YCl3 + Zn(C2H5)2 → Y(C2H5)Cl2 + Zn(C2H5)Cl (gas-phase ligand exchange) was studied in collision-limit rate theory on ωB97M-V//ωB97X-D3(BJ) (remark: not checked against measurements; no saddle was found, and the real rate may be far lower), where its base-10 logarithm of an upper bound on the probability of reaction per collision (100 °C, high-pressure limit) equals -8.1, its base-10 logarithm of an upper bound on the probability of reaction per collision (200 °C, high-pressure limit) equals -6.3, its base-10 logarithm of an upper bound on the probability of reaction per collision (300 °C, high-pressure limit) equals -5.1 and its base-10 logarithm of an upper bound on the probability of reaction per collision (400 °C, high-pressure limit) equals -4.3.
the gas-phase protolysis Ir(acac)(cod) + HN(CH3)2 → Ir(N(CH3)2)(cod) + Hacac (Hacac: acetylacetone (enol), acac: acetylacetonate, cod: 1,5-cyclooctadiene) was studied in collision-limit rate theory on ωB97M-V//ωB97X-D3(BJ) (remark: this method missed its lab check on rates; no saddle was found, and the real rate may be far lower), where its base-10 logarithm of an upper bound on the probability of reaction per collision (100 °C, high-pressure limit) equals -22.1, its base-10 logarithm of an upper bound on the probability of reaction per collision (200 °C, high-pressure limit) equals -17.2, its base-10 logarithm of an upper bound on the probability of reaction per collision (300 °C, high-pressure limit) equals -13.9 and its base-10 logarithm of an upper bound on the probability of reaction per collision (400 °C, high-pressure limit) equals -11.7.